Calculated properties

We ran DFT-PBEsol on iridium palladium arsenide (IrPd3As8) in R-3 (remark: without LO-TO splitting) and found that its ω_max(Γ) is 265 cm-1. We ran PET-OMat-S (machine-learned potential) on CoPtNi3 in R3m (remark: without LO-TO splitting) and found that its ω_max(Γ) is 280 cm-1. When the Pd-Cu-In compound Pd3Cu2In in Cmmm is calculated with SevenNet-l3i5 (machine-learned potential) (remark: doubtful: it relaxed to a cell whose proportions differ from the given one's by over 8%; without LO-TO splitting), the ω_max(Γ) is 188 cm-1. We ran DFT-PBEsol on the V-Pd compound V4Pd5 in I4/mmm (remark: without LO-TO splitting) and found that its ω_max(Γ) is 281 cm-1. When calcium lanthanum arsenide (CaLa2As2) in P4/mbm is calculated with PET-OMat-S (machine-learned potential) (remark: without LO-TO splitting), the ω_max(Γ) is 176 cm-1. We ran rVV10 on VMn3Te8 in R-3m (remark: without LO-TO splitting) and found that its ω_max(Γ) is 220 cm-1. When the Co-Pt-Cu compound CoPt4Cu5 in P-1 is calculated with DFT-PBEsol (remark: without LO-TO splitting), the ω_max(Γ) is 239 cm-1. When the Ti-Mn compound Ti7Mn2 in C2/m is calculated with SevenNet-0 (machine-learned potential) (remark: without LO-TO splitting), the ω_max(Γ) is 227 cm-1. We ran DFT-PBEsol on Co2Pd3 in R-3m (remark: without LO-TO splitting) and found that its ω_max(Γ) is 288 cm-1. When the Sr-Ag-Bi compound SrAg2Bi2 in P4/nmm is calculated with DFT-PBEsol (remark: without LO-TO splitting), the ω_max(Γ) is 156 cm-1. We ran MACE-MPA-0 (machine-learned potential) on the Mg-Ru-In compound Mg2RuIn in P63/mmc (remark: without LO-TO splitting) and found that its ω_max(Γ) is 263 cm-1. We ran SevenNet-0 (machine-learned potential) on ordered GaAs0.8Sb0.2 in I-4m2 (remark: without LO-TO splitting) and found that its ω_max(Γ) is 223 cm-1. We ran MACE-MPA-0 (machine-learned potential) on Hf10Ga6N in P-31m (remark: without LO-TO splitting) and found that its ω_max(Γ) is 340 cm-1. When potassium copper telluride (KCuTe) in P-6m2 is calculated with SevenNet-l3i5 (machine-learned potential) (remark: without LO-TO splitting), the ω_max(Γ) is 173 cm-1. We ran PET-OMat-S (machine-learned potential) on Sb5Se5S2 in C2/m (remark: without LO-TO splitting) and found that its ω_max(Γ) is 231 cm-1. When MgLa2SiO6 in I4/m is calculated with MACE-MPA-0 (machine-learned potential) (remark: without LO-TO splitting), the ω_max(Γ) is 711 cm-1. We ran DFT-PBEsol on the Pd-Au-Al compound Pd6Au5Al in Immm (remark: without LO-TO splitting) and found that its ω_max(Γ) is 260 cm-1. We ran DFT-PBEsol on BaGdO3 in R-3c (remark: without LO-TO splitting) and found that its ω_max(Γ) is 565 cm-1. When Fe2Ni7 in P-31m is calculated with DFT-PBEsol (remark: without LO-TO splitting), the ω_max(Γ) is 293 cm-1. We ran DFT-PBEsol on strontium vanadium oxide (SrV2O6) in C2/c (remark: without LO-TO splitting) and found that its ω_max(Γ) is 978 cm-1. We ran DFT-PBEsol on LaYPS in R3m (remark: without LO-TO splitting) and found that its ω_max(Γ) is 303 cm-1. We ran DFT-PBEsol on the Ti-Nb-Mo compound TiNb2Mo3 in Cmm2 (remark: without LO-TO splitting) and found that its ω_max(Γ) is 255 cm-1. When TaNb2VN4 in P3m1 is calculated with DFT (r2SCAN) (remark: without LO-TO splitting), the ω_max(Γ) is 639 cm-1. We ran PET-OMAD-S (machine-learned potential) on the Pt-Ag-Zn compound Pt4AgZn5 in P4/mmm (remark: without LO-TO splitting) and found that its ω_max(Γ) is 216 cm-1.